Computed values

According to r2SCAN+rVV10 with HSE06 band edges, the Hf(10-11)/AlInP$_2$(100) [zincblende (110)] interface (remark: this method failed a lab check: a barrier's change between two metals on one substrate) has an electron barrier of 0.69 eV and a hole barrier of 1.49 eV.

At the r2SCAN+rVV10 with HSE06 band edges level, the Al(100)/tetragonal GeO$_2$(100) interface (remark: this method failed a lab check: a barrier's change between two metals on one substrate) shows an electron barrier of -0.12 eV and a hole barrier of 3.87 eV.